{"formula": "TlNaZn3O4", "sg": "Cm", "xc": "r2SCAN", "remark": "doubtful", "mean distance from the Tl site to its 2 nearest neighbours [Å]": 2.586}